Formula; Case; Method; Remark; Core-level C 1s binding energy (from the vacuum level of the adsorbate-free surface, calibrated to one measured line) [eV]
α-cristobalite SiO2(101) with 4.9 Q³ silanols/nm²; "C atom (in a molecule with no bond to the surface; bonded to 2 H, N and C) of intact adsorbed (3-aminopropyl)triethoxysilane, coverage 0.61 per nm²"; HSE06 ΔSCF on r2SCAN+rVV10 geometries; its lab check passed, but had no case like this; 291.53